* low-density non-crystalline InGaZnO$_{4}$ (mass density 4.75 g/cm³), In atom (neighbours O at 2.06, 2.07, 2.12, 2.19 and 2.19 Å; nearest metal Ga at 2.90 Å; 4.53 Å from the defect) at an O vacancy (charge +1; the missing O was bonded to 2 In and 1 Ga; nearest metals Ga at 1.7 Å, In at 2.0 Å, In at 2.3 Å, Ga at 3.3 Å and Zn at 3.8 Å): r²SCAN (remark: a learned potential made the glass; this form is never the stable one in HSE06) s contribution to the local spin moment in the PAW sphere 0.002 electrons, atomic p spin population (PAW sphere) 0.001 electrons, net spin of d character in the atom's projector augmented-wave sphere 0.000 electrons